PET-MAD-S 1.6+D3(BJ) (machine-learned potential) predicts that Hf2PtS5Se (P3m1, #156) (under uniaxial strain of +2% in the [1-100] direction, other dimensions fixed) has an energy relative to the unstrained cell of 3.908 meV/atom and a uniaxial stress, positive in tension of 2.910 GPa.
PET-OMat-S (machine-learned potential) predicts that AcZn2PAs3N (Cm) (remark: doubtful: the cell and its end members may not have kept one structure) has an energy of mixing from AcZn2PN4 and AcZn2PAs4 in the I-42m structure of 45.97 meV/atom.
SevenNet-0 (machine-learned potential) gives MgYScHfO6 (R3, #146) a formation energy of -3.37 eV/atom.
LDA gives MoWF10 (P-1, #2) a magnetic moment of 0.17 μB/atom.
MACE-MPA-0 (machine-learned potential) gives SnB2ZrS3O3 (P1, #1) a shear modulus (Hill average) of 19.43 GPa, a Young's modulus (Hill average) of 48.92 GPa, a Poisson's ratio (Hill average) of 0.259, a longitudinal speed of sound in a polycrystal of 4.024 km/s, a transverse speed of sound in a polycrystal of 2.295 km/s and an elastic Debye temperature of 295.8 K.
HSE06 predicts that Sn2Si3C4Ge (R3m) (at 4.5 GPa) has a volume of 14.0 Å³/atom.
r2SCAN+rVV10 gives YCo2BSi (I4mm, #107) a formation energy of -0.60 eV/atom.
PBEsol gives Y2NiZn (Amm2) a transverse speed of sound in a polycrystal of 1.706 km/s and an elastic Debye temperature of 208.2 K.